[r2SCAN ΔSCF on r2SCAN+rVV10 geometries] clean NiAl(110), Si atom (in CH3Cl2Si; bonded to C and 2 Cl, and to Ni of the surface) of reacted SiMeCl3 (split into CH3Cl2Si (on Ni) and Cl (on Al and Ni)), 1.08 nm⁻² coverage (remark: not checked against measurements; other products may be lower): core-level Si 2p3/2 binding-energy shift (relative to Si bonded to C and 3 Cl in gaseous SiMeCl3, after adding the adsorbate-free surface's work function) = -3.26 eV, initial-state part of the Si 2p3/2 shift (relative to Si bonded to C and 3 Cl in gaseous SiMeCl3, after adding the adsorbate-free surface's work function) = -0.49 eV, final-state (screening) part of the Si 2p3/2 shift (relative to Si bonded to C and 3 Cl in gaseous SiMeCl3, after adding the adsorbate-free surface's work function) = -2.77 eV
[PBEsol ΔSCF on r2SCAN+rVV10 geometries] amorphous HfO2 with 6.7 OH groups/nm², Si atom (in C3H9Si; bonded to 3 C, and to O of the surface) of the adsorbed product of the step O-H* + SiMe3(NMe2) → O-SiMe3* + HNMe2, 0.84 nm⁻² coverage (remark: not checked against measurements; one small patch, and a learned potential made the glass; the product may have lower forms): Si 2p3/2 XPS chemical shift vs. Si bonded to N and 3 C in gas-phase DMATMS = -0.77 eV